First-principles data

- antimonselite (diantimony triselenide), Bi dopant on a Sb site, Wyckoff 4c, CN = 6 (Se), d_avg = 2.95 Å: DD-RSH-CAM distance from the Bi atom to its nearest neighbour, Se (charge +2) 2.79 Å, displacement of the Bi atom from the lattice site (charge +2) 0.51 Å, distance from the Bi atom to its nearest neighbour, Se (charge 0) 2.77 Å, displacement of the Bi atom from the lattice site (charge 0) 0.12 Å
- gas-phase ligand exchange AlF3 + Al(N(CH3)2)3 → Al(N(CH3)2)F2 + Al(N(CH3)2)2F: PBE0-D3(BJ)//ωB97X-D3(BJ) (remark: not checked against measurements) reaction enthalpy at 298 K -25.9 kJ/mol
- wurtzite AlN (space group P63mc), Be on Al's site next to Be on Al's site, in its lowest form at each charge: HSE06 (remark: the pair may not be bound; not checked against measurements) relaxation volume (charge -2, Fermi level at the valence band top) -7.3 Å³, relaxation volume (charge -2, Fermi level at the conduction band bottom) -21.3 Å³, slope of the formation energy with tensile biaxial strain in the (001) plane (charge -2, Fermi level at the valence band top) -75 meV/%, slope of the formation energy with tensile strain under uniaxial stress along [100] (charge -2, Fermi level at the valence band top, minimum over orientations) -32 meV/%, slope of the formation energy with tensile strain under uniaxial stress along [100] (charge -2, Fermi level at the valence band top, maximum over orientations) -24 meV/%
- In-Ga-Zn oxide (amorphous, 2:1:3 metal atomic ratio), Zn atom (bonded to 4 O; 3.12 Å from the defect) at an O vacancy (charge +2; the missing O was bonded to 2 In and 1 Zn; nearest metals Zn at 2.1 Å, In at 2.4 Å, In at 2.8 Å, Zn at 3.1 Å and Zn at 3.1 Å): LAK on r2SCAN geometries (remark: such values missed their lab check; a learned potential made the glass; includes a lasting rearrangement of the glass) quadrupole coupling C_Q of ⁶⁷Zn 16.7 MHz
- hexagonal lanthanum sesquioxide (space group P-3m1), Sn dopant on a La site, charge -2, spin 1/2, about C1 symmetry, nucleus: O with 5 La at 2.39 to 2.88 Å, 3.38 Å from the atom with the most spin: HSE06 (remark: this charge is never the stable one) isotropic ¹⁷O hyperfine coupling a -8.70 MHz, axial ¹⁷O hyperfine coupling b (A∥ = a + 2b) -2.31 MHz, quadrupole coupling eQVzz/h of ¹⁷O 1.54 MHz, field-gradient asymmetry η 0.27, net spin on the atom (in its Voronoi cell) 0.022 electrons, net s spin on the atom (in its PAW sphere) 0.001 electrons
- monoclinic zirconium(IV) oxide, pair made of an O interstitial and a Ge dopant on a Zr site, charge +2, at a 3-fold site of O, C1 symmetry, local vibrational mode: the highest of 2, mainly a stretch of O-O: PBEsol at r2SCAN's lattice (remark: its lab check passed, but had no case like this) harmonic wavenumber 876 cm-1
- amorphous In-Zn oxide (In:Zn = 2:1), O atom (bonded to 2 In and 2 Zn; 3.40 Å from the defect) at interstitial H (charge -1; as a hydroxyl; nearest metals Zn at 2.4 Å, In at 2.8 Å, In at 2.9 Å, In at 3.0 Å and In at 3.1 Å): LAK on r2SCAN geometries (remark: such values missed their lab check; a learned potential made the glass; metals trap two of the electrons, and in HSE06 such forms are almost never as stable as charge +1) quadrupole coupling C_Q of ¹⁷O 3.09 MHz
- zincblende boron nitride, pair made of a C dopant on a N site and a C dopant on a N site, charge +1, spin 1/2, about C2v symmetry, nucleus: B with 4 N at 1.56 to 1.57 Å, 2.82 Å from the atom with the most spin: HSE06 quadrupole coupling eQVzz/h of ¹¹B -0.14 MHz, net spin on the atom (in its Voronoi cell) -0.003 electrons, net s spin on the atom (in its PAW sphere) -0.001 electrons, net p spin on the atom (in its PAW sphere) -0.003 electrons